First-principles data

With HSE06, we obtain for Rb2CuAgZn2S4 (No. 12) a RbAgZnS2–RbCuZnS2 mixing energy (Cmme endmembers as reference) of -0.029 meV per atom.